Calculated properties

## monoclinic RbCuTe3 (C2/c), (001) facet, 11.5 Å film
r2SCAN+SOC results
surface energy: 0.25 J/m2

## orthorhombic LiSrBi (Pnma), (100) facet, 16.2 Å film
PET-OMat-S (machine-learned potential) results
remark: doubtful: the cells may differ in a second way, such as a distortion that only some of them made, so their differences needn't come from the stated change
surface energy: 0.69 J/m2

## Ti2PBi (P63/mmc), (11-20) surface, 9.1 Å film
PET-MAD-S 1.6 (machine-learned potential) results
surface energy: 1.53 J/m2

## tetragonal MgPtIn (I4mm), (100) facet, 15.6 Å film
DFT (r2SCAN) results
surface energy: 1.18 J/m2

## TaWMoSi6 (I4mm), (110) surface, 6.8 Å film
PET-MAD-S 1.6 (machine-learned potential) results
surface energy: 2.26 J/m2

## tetragonal NdScGe (I4/mmm), (001) facet, 7.9 Å film
SevenNet-0 (machine-learned potential) results
surface energy: 0.48 J/m2

## monoclinic ordered Cd0.6Zn0.4Te (Cm), (010) facet, 6.7 Å film
DFT-PBEsol results
surface energy: 0.30 J/m2

## orthorhombic ScRhGe (Pnma), (010) facet, 6.2 Å film
DFT (r2SCAN) results
surface energy: 1.80 J/m2

## RaGaAs (P3m1), (11-20) surface, 8.7 Å film
DFT-PBEsol results
surface energy: 0.46 J/m2

## tetragonal TaNb2Mo3 (P4/mmm), (101) facet, 12.1 Å film
DFT-PBEsol results
surface energy: 3.32 J/m2

## tetragonal MgTl2SiTe4 (I-42m), (100) facet, 16.7 Å film
r2SCAN+SOC results
remark: doubtful: it includes the strain energy of another functional's geometry
surface energy: 0.17 J/m2

## orthorhombic NbCoAl (Pnma), (010) facet, 7.7 Å film
DFT (r2SCAN) results
surface energy: 2.27 J/m2

## trigonal CoPt2Ni3 (P-3m1), (10-10) facet, 4.6 Å film
HSE12s results
remark: doubtful: it includes the strain energy of another functional's geometry
surface energy: 1.61 J/m2

## Pt8Al (I4/mmm), (100) surface, 4.1 Å film
DFT (LDA) results
remark: doubtful: it includes the strain energy of another functional's geometry
surface energy: 2.96 J/m2

## hexagonal La6IrSn2 (P-62m), (10-10) facet, 22.0 Å film
DFT (r2SCAN) results
surface energy: 0.77 J/m2

## monoclinic Pb4CdTe5 (C2/m), (100) facet, 15.4 Å film
hybrid DFT (HSE06) results
surface energy: 0.32 J/m2

## orthorhombic Ni5Sn (Cmmm), (100) facet, 5.5 Å film
DFT-PBEsol results
surface energy: 2.13 J/m2

## Na4GaI5 (C2/m), (100) surface, 13.1 Å film
PET-MAD-S 1.6 (machine-learned potential) results
surface energy: 0.31 J/m2

## rhombohedral MgNi4P2 (R-3m), (11-20) facet, 9.4 Å film
DFT (r2SCAN) results
surface energy: 1.53 J/m2

## monoclinic Ta4WC5 (C2/m), (100) facet, 13.5 Å film
vdW-DF-cx results
remark: doubtful: it includes the strain energy of another functional's geometry
surface energy: 3.72 J/m2

## tetragonal Rh5Cu (P4/mmm), (110) facet, 7.6 Å film
PET-OMat-S (machine-learned potential) results
surface energy: 2.28 J/m2

## Pb5S2SeTe2 (C2/m), (010) surface, 6.5 Å film
DFT (r2SCAN) results
surface energy: 0.51 J/m2

## tetragonal Ti2Ni (I4/mmm), (101) facet, 14.2 Å film
MACE-MPA-0 (machine-learned potential) results
surface energy: 2.23 J/m2

## triclinic BaSn2Te3 (P-1), (010) facet, 7.0 Å film
DFT-PBEsol results
surface energy: 0.46 J/m2